compound  system  functional  remark  lower-bound estimate of the decadic logarithm of the uptake-rate ratio of TiN(100) to SiO<sub>2</sub> at 250 °C  lower-bound estimate of the decadic logarithm of the uptake-rate ratio of TiN(100) to SiO<sub>2</sub> at 350 °C  upper-bound log10 uptake-rate ratio TiN(100)/SiO<sub>2</sub> at 250 °C  upper-bound log10 uptake-rate ratio TiN(100)/SiO<sub>2</sub> at 350 °C
pristine TiN(100) against an amorphous SiO<sub>2</sub> surface carrying 4.1 OH groups per nm²  initial uptake of (1-ethyl-1,4-cyclohexadiene)(ethylbenzene)ruthenium after the inhibitor pyridine (100 Pa; a full layer wherever it stays), precursor pressure of 10 Pa  transition-state theory on optB88-vdW//r2SCAN+rVV10 (no better than guessing on published processes)  r2SCAN+rVV10 missed its lab check on sticking probabilities; first steps on ideal surfaces, not a film's selectivity; one patch of a glass that a learned potential made; the limits are for a further step that takes 1 s or no time; the reference surface relaxed to a lower form; the slab has a lower form; this approach missed its lab check on selectivity; uptake on SiO2 is rough; uptake on TiN(100) may be too low  -57.4  -49.0  -52.8  -43.1